## wurtzite GaN alloyed with Ca and Zr at 8.33% and 8.33% of the cation sites, respectively, (0001) film, in-plane biaxial strain 0%, a single quasi-random Ga40Ca4Zr4N48 configuration
r2SCAN+rVV10 results
ū (cell-averaged internal parameter): 0.3818